{"compound": "O on Zr(0001) under +2% strain", "method": "BEEF-vdW (VASP)", "O chemisorption energy at 1/4 ML [eV]": -5.75, "oxygen adsorption energy for the coverage step from 1/4 to 1/2 ML [eV]": -5.62, "adsorption energy E_ads of the O added between 1/2 and 1 ML [eV]": -5.22, "ΔΦ at 1/4 ML [eV]": -0.08}
{"compound": "oxygen on Nb(110) at +4% strain", "method": "r2SCAN (VASP)", "O chemisorption energy at 1/4 ML [eV]": -5.51, "oxygen adsorption energy for the coverage step from 1/4 to 1/2 ML [eV]": -5.09, "ΔΦ at 1/4 ML [eV]": -0.26, "ω_⊥ of adsorbed O at θ = 1/4 ML [cm-1]": 474}
{"compound": "oxygen on a monolayer of Mo on Pt(111)", "method": "the mean of r2SCAN and BEEF-vdW", "O chemisorption energy at 1/4 ML [eV]": -4.24, "oxygen adsorption energy for the coverage step from 1/4 to 1/2 ML [eV]": -4.22, "adsorption energy E_ads of the O added between 1/2 and 1 ML [eV]": -3.85, "ΔΦ at 1/4 ML [eV]": -0.22, "ω_⊥ of adsorbed O at θ = 1/4 ML [cm-1]": 503, "ΔE_swap of the top two layers with O adsorbed [eV atom⁻¹]": 0.85}
{"compound": "oxygen on Y(0001)", "method": "the mean of r2SCAN and BEEF-vdW", "O chemisorption energy at 1/4 ML [eV]": -6.35, "oxygen adsorption energy for the coverage step from 1/4 to 1/2 ML [eV]": -6.36, "adsorption energy E_ads of the O added between 1/2 and 1 ML [eV]": -6.43, "ΔΦ at 1/4 ML [eV]": 0.17, "ω_⊥ of adsorbed O at θ = 1/4 ML [cm-1]": 203, "ΔE_swap of the top two layers with O adsorbed [eV atom⁻¹]": 0.00}
{"compound": "O* on the Ni monolayer of Ni/Co/Ru(0001) with -4% applied strain", "method": "BEEF-vdW (Quantum ESPRESSO)", "O chemisorption energy at 1/4 ML [eV]": -2.11, "oxygen adsorption energy for the coverage step from 1/4 to 1/2 ML [eV]": -1.47, "adsorption energy E_ads of the O added between 1/2 and 1 ML [eV]": -0.114, "ΔΦ at 1/4 ML [eV]": 0.85, "ω_⊥ of adsorbed O at θ = 1/4 ML [cm-1]": 425}
{"compound": "oxygen adsorbed on a single atomic layer of aluminum on iridium (111)", "method": "PET-MAD (a learned potential)", "O chemisorption energy at 1/4 ML [eV]": -5.16, "oxygen adsorption energy for the coverage step from 1/4 to 1/2 ML [eV]": -5.67, "adsorption energy E_ads of the O added between 1/2 and 1 ML [eV]": -6.26, "ω_⊥ of adsorbed O at θ = 1/4 ML [cm-1]": 488}
{"compound": "O on Ni(111) under +2% strain", "method": "BEEF-vdW (VASP)", "O chemisorption energy at 1/4 ML [eV]": -2.25, "oxygen adsorption energy for the coverage step from 1/4 to 1/2 ML [eV]": -1.34, "adsorption energy E_ads of the O added between 1/2 and 1 ML [eV]": 0.0145, "ΔΦ at 1/4 ML [eV]": 0.78, "ω_⊥ of adsorbed O at θ = 1/4 ML [cm-1]": 463}
{"compound": "O/Re(1 ML)/Os/Pt(111)", "method": "the mean of r2SCAN and BEEF-vdW", "O chemisorption energy at 1/4 ML [eV]": -3.55, "ω_⊥ of adsorbed O at θ = 1/4 ML [cm-1]": 528, "ΔE_swap of the top two layers with O adsorbed [eV atom⁻¹]": 0.20}